Calculated properties

Calculations on Pd$_7$V [Fm$\bar{3}$m, No. 225] with LDA yield a D(E) averaged from about 0.2 eV below to about 0.2 eV above E$_F$ of 1.471 states/eV per atom, a spin polarization near the Fermi level of 23.45 % and a largest atomic spin magnetic moment of 0.824 μ_B. Calculations on InPd$_6$V [P4/mmm, No. 123] with HSE06 (remark: doubtful: the run may have ended in a false, metastable or unconverged electronic or spin state) yield a D(E) averaged from about 0.2 eV below to about 0.2 eV above E$_F$ of 0.322 states/eV per atom and a spin polarization near the Fermi level of 47.93 %. With PBEsol, we obtain for Ga$_4$Ni$_2$CoCa [R$\bar{3}$m, No. 166] a D(E) averaged from about 0.2 eV below to about 0.2 eV above E$_F$ of 0.546 states/eV per atom. Calculations on VW2Si6 [Immm] with rev-vdW-DF2 yield a D(E) averaged from about 0.2 eV below to about 0.2 eV above E$_F$ of 0.306 states/eV per atom. Calculations on InTe$_2$ [Cmcm, No. 63] with r²SCAN+D3(BJ) (remark: doubtful: it relaxed to a cell whose proportions differ from the given one's by over 8%) yield a D(E) averaged from about 0.2 eV below to about 0.2 eV above E$_F$ of 0.190 states/eV per atom. With HSE06, we obtain for Zn$_2$CuAu [Pmmn, No. 59] (-1.6% biaxial strain parallel to (001)) a D(E) averaged from about 0.2 eV below to about 0.2 eV above E$_F$ of 0.210 states/eV per atom. Calculations on NiAg2CuSn2 [Immm] with r2SCAN yield a D(E) averaged from about 0.2 eV below to about 0.2 eV above E$_F$ of 0.434 states/eV per atom. With rSCAN, we obtain for Ni$_2$SrP$_2$ [I4/mmm, No. 139] (+1.2% biaxial strain parallel to (110)) a D(E) averaged from about 0.2 eV below to about 0.2 eV above E$_F$ of 0.604 states/eV per atom. With TM, we obtain for Rh$_2$Cu$_2$WNb [Imm2, No. 44] a D(E) averaged from about 0.2 eV below to about 0.2 eV above E$_F$ of 1.011 states/eV per atom. With PBEsol, we obtain for Co$_2$BaSi [P6$_3$/mmc, No. 194] (-1.2% biaxial strain parallel to (0001)) a D(E) averaged from about 0.2 eV below to about 0.2 eV above E$_F$ of 1.245 states/eV per atom, a spin polarization near the Fermi level of -52.84 %, a largest atomic spin magnetic moment of 0.699 μ_B, a spin-orbit-induced magnetic anisotropy energy (positive for an easy axis) of -0.022 meV per atom, a magneto-crystalline anisotropy energy (MAE) per volume (positive values favour an easy axis) of -0.189 MJ/m³ and a local orbital moment on the most magnetic species of 0.027 μ_B. With PBEsol, we obtain for Ti5Se3S [Cm] a D(E) averaged from about 0.2 eV below to about 0.2 eV above E$_F$ of 0.722 states/eV per atom. Calculations on Co$_2$Ta [Fd$\bar{3}$m, No. 227] (external pressure of 12 GPa) with HISS yield a D(E) averaged from about 0.2 eV below to about 0.2 eV above E$_F$ of 0.551 states/eV per atom, a spin polarization near the Fermi level of 27.19 % and a largest atomic spin magnetic moment of 1.563 μ_B. With r2SCAN, we obtain for Cu$_2$AgPt [Pmm2, No. 25] a D(E) averaged from about 0.2 eV below to about 0.2 eV above E$_F$ of 0.346 states/eV per atom. With OFR2, we obtain for Au$_6$TaMg [P4/mmm, No. 123] a D(E) averaged from about 0.2 eV below to about 0.2 eV above E$_F$ of 0.608 states/eV per atom. Calculations on Co3Ni7 [Amm2] with rMS-RPBEl yield a D(E) averaged from about 0.2 eV below to about 0.2 eV above E$_F$ of 0.894 states/eV per atom, a spin polarization near the Fermi level of -67.08 % and a largest atomic spin magnetic moment of 1.864 μ_B. Calculations on ordered Mg$_{0.25}$Zn$_{0.75}$Ni [P4/mmm, No. 123] (lattice fixed to that of MgPd$_4$Zn$_3$) with r2SCAN yield a D(E) averaged from about 0.2 eV below to about 0.2 eV above E$_F$ of 0.360 states/eV per atom, a Hill shear modulus of 36.70 GPa, a polycrystalline Young's modulus (Hill) of 89.98 GPa, a single-crystal elastic constant C11 of 101.2 GPa, a single-crystal elastic constant C12 of 18.61 GPa and a single-crystal elastic constant C13 of 45.03 GPa.